{"formula": "Zr3Ti2Zn", "case": "(110) film, about 9 Å thick, with V for the outermost Ti", "xc": "DFT-PBEsol", "work function Φ [eV]": 3.95}
{"formula": "K₂N₂Cl", "case": "(010) film, slab thickness of about 8 Å, surface indexed in the ordered cell", "xc": "optB86b-vdW", "work function Φ [eV]": 1.88}
{"formula": "(110)-oriented Rb₄Hg₂O surface", "sg": "C2/m", "case": "film thickness 4.1 Å", "xc": "DFT-HSE06", "work function Φ [eV]": 2.17}
{"formula": "(110)-oriented ZrRuRhGa surface", "sg": "F4̄3m", "case": "film thickness 6.6 Å", "xc": "rev-vdW-DF2", "work function Φ [eV]": 4.49}
{"formula": "(010)-oriented RhCoCuAl₃ surface", "sg": "Amm2", "case": "film thickness 8.3 Å", "xc": "DFT (LDA)", "work function Φ [eV]": 4.79}
{"formula": "(0001)-oriented ordered GaP₀.₅As₀.₅ surface", "sg": "R3̄m", "case": "film thickness 13.0 Å", "xc": "r²SCAN+rVV10", "work function Φ [eV]": 4.27}
{"formula": "(001)-oriented NbNiSi surface", "sg": "Pnma", "case": "film thickness 10.5 Å", "xc": "vdW-DF-cx", "work function Φ [eV]": 3.95}
{"formula": "Sr5Sn2", "sg": "C2/c", "case": "(001) surface, 12.6 Å film", "xc": "DFT-r2SCAN", "work function Φ [eV]": 3.04}
{"formula": "TiAsS₄", "sg": "P2/m", "case": "sheet, 1L", "xc": "r²SCAN+D3(BJ)", "work function Φ [eV]": 6.16}
{"formula": "(110)-oriented Hf₅Mn₄Ga surface", "sg": "P4/mmm", "case": "film thickness 4.5 Å", "xc": "DFT-PBEsol", "work function Φ [eV]": 4.15}
{"formula": "(101)-oriented ScTi₂Ga₄ surface", "sg": "I4/mmm", "case": "film thickness 8.3 Å", "xc": "DFT (LDA)", "work function Φ [eV]": 4.63}
{"formula": "(101̄0)-oriented LaY₂ScIn₄ surface", "sg": "R3̄m", "case": "film thickness 7.6 Å", "xc": "vdW-DF3-opt1", "work function Φ [eV]": 3.45}
{"formula": "(101)-oriented Rh₅Zn surface", "sg": "P4/mmm", "case": "film thickness 13.1 Å", "xc": "DFT-r2SCAN", "work function Φ [eV]": 4.61}
{"formula": "HfTaC2", "sg": "P4/nmm", "case": "(101) surface, 9.0 Å film", "xc": "HSE03", "work function Φ [eV]": 4.26}
{"formula": "Sc5SeS5", "sg": "P-1", "case": "(010) surface, 10.9 Å film", "xc": "OFR2", "work function Φ [eV]": 3.38}
{"formula": "BaGa2Si2", "sg": "Cmcm", "case": "(100) surface, 4.3 Å film", "xc": "DFT-PBEsol", "work function Φ [eV]": 3.58}
{"formula": "(100)-oriented LaCoBN surface", "sg": "P4/nmm", "case": "film thickness 9.2 Å", "xc": "DFT-PBEsol", "work function Φ [eV]": 3.13}
{"formula": "TaNi₂P₂", "case": "(11-20) film, thickness ≈ 15 Å, indices referred to the ordered cell, Co substituted for the outermost Ni", "xc": "DFT-PBEsol", "work function Φ [eV]": 4.80}
{"formula": "Ag₃Cu", "case": "(110) film, t_film ≈ 8 Å, surface ∥ parent {100}_cubic, outermost Ag → Zn", "xc": "DFT-r2SCAN", "work function Φ [eV]": 4.26}
{"formula": "(110)-oriented PuIn surface", "sg": "P4/mmm", "case": "film thickness 13.2 Å", "xc": "DFT-PBEsol", "work function Φ [eV]": 3.71}
{"formula": "(100)-oriented Ta₈Pt surface", "sg": "I4/mmm", "case": "film thickness 4.8 Å", "xc": "r²SCAN+SOC", "work function Φ [eV]": 3.69}
{"formula": "In3BiTe4", "sg": "I4/mmm", "case": "(100) surface, 12.5 Å film", "xc": "DFT-r2SCAN", "work function Φ [eV]": 4.35}
{"formula": "(010)-oriented Bi₃SbTe₂ surface", "sg": "C2/c", "case": "film thickness 20.9 Å", "xc": "DFT-HSE06", "work function Φ [eV]": 3.92}
{"formula": "(100)-oriented Ga₆Sn surface", "sg": "P4/nbm", "case": "film thickness 8.6 Å", "xc": "HSE03", "work function Φ [eV]": 4.05}